Computed values

## ordered HfAs0.5P0.5 in P63/mmc, hexagonal
DFT (PBEsol) results
minimum optical phonon frequency ω_min at the Γ point (imaginary modes negative): 82.96 cm⁻¹

## Ti6MoCo5 in Immm, orthorhombic
DFT (r2SCAN) results
remark: doubtful
minimum optical phonon frequency ω_min at the Γ point (imaginary modes negative): 149.8 cm⁻¹

## Ag6Cu in R-3m
DFT (PBEsol) results
minimum optical phonon frequency ω_min at the Γ point (imaginary modes negative): 34.69 cm⁻¹

## WMoS2Te2 in Pm, monoclinic
PET-OMat-S+D3(BJ) (machine-learned potential) results
minimum optical phonon frequency ω_min at the Γ point (imaginary modes negative): 108.5 cm⁻¹

## Ni2AuIn4 in R-3m, rhombohedral
PET-OMat-S (machine-learned potential) results
minimum optical phonon frequency ω_min at the Γ point (imaginary modes negative): 65.79 cm⁻¹

## Zr3RhNi2Ga3 in P-62m, hexagonal
MACE-MPA-0 (machine-learned potential) results
minimum optical phonon frequency ω_min at the Γ point (imaginary modes negative): 115.2 cm⁻¹

## HfCoGe2 in P4/nmm, tetragonal
PET-OMat-S (machine-learned potential) results
minimum optical phonon frequency ω_min at the Γ point (imaginary modes negative): 91.94 cm⁻¹

## Th2Pd2In in P4/mbm
PET-MAD-S 1.6 (machine-learned potential) results
minimum optical phonon frequency ω_min at the Γ point (imaginary modes negative): 59.77 cm⁻¹

## In3Al2AsSb4 in C2, monoclinic
DFT (PBEsol) results
minimum optical phonon frequency ω_min at the Γ point (imaginary modes negative): 51.70 cm⁻¹

## Rb2CaBr4 in C2/m, monoclinic
PET-MAD-S 1.6 (machine-learned potential) results
minimum optical phonon frequency ω_min at the Γ point (imaginary modes negative): 42.58 cm⁻¹

## Mg2YIn3 in Cmmm, orthorhombic
DFT (PBEsol) results
minimum optical phonon frequency ω_min at the Γ point (imaginary modes negative): 79.11 cm⁻¹

## MgPb2S3 in P-3m1, trigonal
PET-MAD-S 1.6 (machine-learned potential) results
minimum optical phonon frequency ω_min at the Γ point (imaginary modes negative): 45.10 cm⁻¹

## TaPt2 in Pnma, orthorhombic
SevenNet-0 (machine-learned potential) results
minimum optical phonon frequency ω_min at the Γ point (imaginary modes negative): 36.69 cm⁻¹

## NiTi2O5 in Cmcm
SevenNet-l3i5 (machine-learned potential) results
minimum optical phonon frequency ω_min at the Γ point (imaginary modes negative): 92.38 cm⁻¹

## Nb2Ru3In in P4/mmm, tetragonal
PET-OMAD-S (machine-learned potential) results
minimum optical phonon frequency ω_min at the Γ point (imaginary modes negative): 90.32 cm⁻¹

## SrIrCuZn in R3m, rhombohedral
DFT (PBEsol) results
minimum optical phonon frequency ω_min at the Γ point (imaginary modes negative): 63.92 cm⁻¹